Computed values

crystal; space group; theory; result
ilmenite AgSbO3 (0001); R-3, rhombohedral; DFT-r2SCAN; valence band maximum below the vacuum level 5.60 eV
BaGe; Cmcm, orthorhombic; DFT-r2SCAN; "ratio of the second-largest to the largest principal plasma energy 0.69; flat-surface solar absorptance 60 %; light transmittance τv of a layer of thickness 10 nm under daylight illumination 33 %; quasi-static Q_LSPR (−ε1/ε2) at 633 nm 0.00; reflectance at 633 nm 40 %; 633 nm reflectivity contrast between light polarizations 8 points"